compound; space group; theory; elastic Debye temperature [K]; experiment
Mg2SeTe; R-3m; GGA-PBEsol; 329.6; -
gallium vanadate (GaVO₄); Cmcm, orthorhombic; GGA-PBEsol; 532.9; -
Pd₃K₂Te₄; Fmmm, orthorhombic; PET-OMAD-S (machine-learned potential); 123.5; -
InSc₂Li; Cmcm, orthorhombic; HSE; 357.3; -
ZnCa₂Sr₃N₃Cl₃; Cm, monoclinic; r²SCAN; 362.8; -
Cu3NbSe3Te; R3m; GGA-PBEsol; 242.0; -
Ti2AlSiGe; Imm2; GGA-PBEsol; 535.1; -
PtHfGe; P6₃mc, hexagonal; PET-MAD-S 1.6 (machine-learned potential); 251.2; -
NbAl; P63/mmc; r²SCAN; 447.6; -
PdRuSi₂; Pmc2₁, orthorhombic; GGA-PBEsol; 508.1; -
TiSiC₂; P6₃mc, hexagonal; GGA-PBEsol; 678.9; -
Ga₃CuP₂S₂; P4̄m2, tetragonal; GGA-PBEsol; 395.3; -
CaPtH2; R-3m; GGA-PBEsol; 217.1; -
ZnSrGeS₄; I4̄, tetragonal; GGA-PBEsol; 279.9; -
AuAg₂Zr; I4/mmm, tetragonal; GGA-PBEsol; 246.0; -
Ga2Te3; Cc; r²SCAN; 190.8; Ga2Te3 (zinc-blende, F-43m): Debye temperature 245 K (polycrystal, from elastic constants, sound velocities)
Y₂S₂Te; P3̄m1, trigonal; GGA-PBEsol; 258.9; -
Zr2TiAg; P4/mmm; GGA-PBEsol; 306.0; -
Al₂InNiZn₂Ti₃; Amm2, orthorhombic; GGA-PBEsol; 451.3; -
PbIn₂Br₆; R3, rhombohedral; GGA-PBEsol; 92.01; -
Mg₂BaSb₂; Fddd, orthorhombic; GGA-PBEsol; 205.6; -
Ni₂PtW; I4̄m2, tetragonal; GGA-PBEsol; 379.4; -
TlKS; P3m1, trigonal; HSE; 130.0; -
K3F2Cl; P-3m1; GGA-PBEsol; 289.9; -
Al₂GaNP₂; Imm2, orthorhombic; PET-OMAD-S+D3(BJ) (machine-learned potential); 527.9; -
Ga₃AuCa₂; Cm, monoclinic; HSE; 288.8; -
SnSc₂Te; R3m, rhombohedral; GGA-PBEsol; 217.6; -
CuMn₃Ni₄; Fmm2, orthorhombic; PET-OMat-S (machine-learned potential); 394.8; -
VNbCaO₆; Cm, monoclinic; PET-OMat-S+D3(BJ) (machine-learned potential); 490.6; -
NaRhSSe; R3m; GGA-PBEsol; 276.7; -
CaSr₂F₆; Immm, orthorhombic; SevenNet-0 (machine-learned potential); 380.1; -
Cu₄InLa₃O₈; R3̄m, rhombohedral; GGA-PBEsol; 287.4; -